{"compound": "Al₂Rh₃IrW₂", "space_group": "No. 65", "method": "GGA-PBEsol", "bulk modulus [GPa]": 273}
{"compound": "Ti3Ni2Al", "space_group": "P4/mmm", "method": "r²SCAN", "density [g/cm³]": 5.571, "mean distance to the nearest neighbour [Å]": 2.616, "lattice constant a [Å]": 2.884, "lattice constant c [Å]": 10.32, "mean distance from the Ni site to its 12 nearest neighbours [Å]": 2.687}
{"compound": "AlGa₄InP₆", "space_group": "No. 25", "method": "r2SCAN+D3(BJ)", "remark": "doubtful: it includes the strain energy of another functional's geometry", "formation energy [eV/atom]": -0.5}
{"compound": "MgCa₂O₃", "space_group": "No. 164", "method": "MACE-MPA-0 (machine-learned potential)", "elastic constant C44 [GPa]": 78.55, "Poisson's ratio (Hill average)": 0.231, "longitudinal speed of sound in a polycrystal [km/s]": 8.008, "transverse speed of sound in a polycrystal [km/s]": 4.737, "elastic Debye temperature [K]": 671.8}